crystal & system & method & remark & result \\
\hline
the gas-phase dissociation TiCl3(SMe) → TiCl2(SMe) + Cl & - & B2GP-PLYP-D3(BJ)//ωB97X-D3(BJ) & not checked against measurements & bond dissociation energy at 0 K 4.26 eV \\
Si0.5Ge0.5(100)-(2×1), with one Cl on each dimer atom & AsH3 adsorbed, 1.22 nm² cell & r²SCAN+rVV10 & not checked against measurements; one random arrangement of the alloy & molecular adsorption energy (negative if bound) -0.16 eV \\
(101) surface of α-cristobalite SiO$_2$ with a single-silanol density of 4.9 nm⁻² & surface O atom (bonded to Si, and to Hf of the adsorbate; 0.4 Å below the adsorbate-free surface's top heavy atom) beside the adsorbed product of the step Hf-O-H* + GaMe3 → Hf-O-GaMe2* + CH4 (earlier: HfCl4 binds at O-H and loses Cl as HCl, then H2O replaces the grafted group's Cl with OH, releasing HCl (three times)), adsorbate coverage of 0.61 per nm² & r²SCAN ΔSCF on r²SCAN+rVV10 geometries & its lab check passed, but had no case like this; the product may have lower forms & O 1s binding energy (referenced to the vacuum level of the adsorbate-free surface, calibrated to one measured line) 537.18 eV; O 1s core-level shift with respect to the substrate line -0.79 eV; O 1s BE shift from the substrate line (initial-state part only) -0.24 eV; final-state contribution to the O 1s core-level shift relative to the substrate peak -0.55 eV \\
second transition state in the aqueous cleavage of the Si-Si bond of Si(OH)3-SiH3 (a cluster model of silicon) by water & 1 further explicit water, in pure water, associative path; at this point: Si-Si breaks and H transfer & ωB97M-V/SMD//B3LYP-D4 & - & Si(central)–Si(leaving) Wiberg index 0.20; central Si atomic charge (IAO) 1.89 e; intrinsic atomic orbital (IAO) charge of the departing silicon -0.28 e \\